| compound | symmetry | theory | remark | enthalpy of mixing ΔH_mix from the R3m end members TaSe2H and NbSe2H [meV/atom] |
|---|---|---|---|---|
| Ta2NbSe6H3 | Cm | r2SCAN+rVV10 | doubtful: it includes the strain energy of another functional's geometry | -0.632 |